{"formula": "protactinium(IV) oxide (PaO2)", "sg": "Fm-3m, No. 225", "case": "(311) surface plane, 8.1 Å film", "xc": "DFT-HSE06", "remark": "doubtful: it includes the strain energy of another functional's geometry", "γ_surf [J/m²]": 1.66}
{"formula": "Cs4PtO4", "sg": "I4/m", "case": "(001) surface, 8.8 Å film", "xc": "DFT-PBEsol", "γ_surf [J/m²]": 0.21}